## intermetallic Ti2MnRh (space group P4/mmm)
r2SCAN results
states at the Fermi level per eV per atom of its element (Ti 3d): 0.16
states at the Fermi level per eV per atom of its element (Mn 3d): 0.11
states at the Fermi level per eV per atom of its element (Rh 4d): 0.20

## intermetallic ScHf3Fe4 (space group R-3m)
r2SCAN results
electrons per atom (filled shells, Sc 3d): 2.0
band centre from the Fermi level (filled shells, Sc 3d): -1.73 eV
electrons per atom (filled shells, Hf 5d): 3.2
band centre from the Fermi level (filled shells, Hf 5d): -2.14 eV
electrons per atom (filled shells, Fe 3d): 7.0
band centre from the Fermi level (filled shells, Fe 3d): -1.32 eV

## intermetallic Na9Sn4 (space group P63/mmc)
r2SCAN results
electrons per atom (filled shells, Sn 5s): 1.6
band centre from the Fermi level (filled shells, Sn 5s): -6.95 eV
electrons per atom (filled shells, Sn 5p): 3.5
band centre from the Fermi level (filled shells, Sn 5p): -1.59 eV

## Hf4MnGa3 (space group Pmm2)
r2SCAN results
sizes of spin moments (with spin-orbit coupling, Mn): 3.09 μB

## scandium molybdenum iridium boride (Sc2MoIr5B2) (space group P4/mbm)
r2SCAN results
electrons per atom (filled shells, Sc 3d): 1.8
band centre from the Fermi level (filled shells, Sc 3d): -3.42 eV
electrons per atom (filled shells, Mo 4d): 5.2
band centre from the Fermi level (filled shells, Mo 4d): -3.35 eV
electrons per atom (filled shells, Ir 5d): 7.9
band centre from the Fermi level (filled shells, Ir 5d): -4.02 eV

## Ca4MgB3N6 (space group Im-3m)
r2SCAN results
bulk modulus: 98 GPa

## intermetallic CaRhGa4 (space group Pmma)
r2SCAN results
colour CIELAB (L*): 82
colour CIELAB (a*): -1
colour CIELAB (b*): -1
colour CIELAB (C*): 2

## C7H16B9N (space group Cc)
r2SCAN+rVV10 results
energy above hull: 208 meV/atom
cohesive energy: 4.70 eV/atom
density: 1.24 g/cm³